DFT results

Task: estimate the binary-encounter-Bethe (BEB) theory on Hartree-Fock orbitals with an ωB97M-V threshold result for gaseous SnF4(CO) (name: carbonyltetrafluorotin) (remark: not checked against measurements; its ionization threshold is unsure).
Answer: total electron-impact ionization cross section at 15 eV 0.0237 Å², total electron-impact ionization cross section at 20 eV 0.650 Å², total electron-impact ionization cross section at 30 eV 3.41 Å², total electron-impact ionization cross section at 50 eV 6.55 Å², total electron-impact ionization cross section at 70 eV 7.93 Å² and total electron-impact ionization cross section at 100 eV 8.61 Å²

Q: What does GGA-PBEsol give for the band of the Si-Si stretch of SiH3 bonded to Si (mixed with the motion of the slab's own bonds; 2 modes per cell) at the reacting site after the step Si2H6(g) → SiH3* + SiH3* (at the two atoms of one dimer (bare Si and bare Si)) on otherwise H-covered Si(001)-2×1 (2.4 nm² cell) (remark: the product may have lower forms)?
A: The mean length of the stretching bonds is 2.338 Å.